| formula | symmetry | functional | remark | result |
|---|---|---|---|---|
| SrBaHfTiO₆ | P4/mmm | rSCAN | doubtful | directionally averaged hole effective mass (harmonic mean) 1.438 m0 |
| B₂NAs | Amm2 | PET-OMat-S+D3(BJ) (machine-learned potential) | - | mean atomic volume 13 Å^3/atom |